Compound; System; Method; Remark; Nuclear quadrupole coupling constant C_Q of ⁶⁷Zn [MHz]
amorphous InGaZnO4 (cooled at 270 K/ps); Zn atom (bonded to 4 O at 1.90 to 2.31 Å), defect-free, quenched sample 8; r2SCAN with semicore states; "such values missed their lab check; a learned potential made the glass"; -35.4